Simulation summary

An In atom (neighbours O at 2.14, 2.15, 2.18, 2.33 and 2.54 Å; nearest metal Zn at 2.99 Å; 2.01 Å from the defect) with the most spin in its sphere at an O vacancy (charge +1; the missing O was bonded to 2 In and 1 Zn; nearest metals In at 2.0 Å, In at 2.0 Å, Zn at 2.2 Å, Zn at 3.1 Å and Ga at 3.1 Å) in amorphous InGaZnO4 of low density (5.24 g/cm³) was studied in HSE06 on r²SCAN geometries (remark: not checked against measurements; a learned potential made the glass; this method's Ga and In couplings were 30 to 70% too small in two measured radicals; the isotropic part lacks core polarization; this form is never the stable one in HSE06), where its ¹¹⁵In Fermi contact hyperfine coupling equals 3400 MHz, its smallest-magnitude principal value of the ¹¹⁵In hyperfine tensor equals 3333 MHz, its ¹¹⁵In hyperfine coupling tensor principal component (intermediate in magnitude) equals 3335 MHz and its ¹¹⁵In hyperfine interaction along the principal axis of strongest coupling equals 3531 MHz.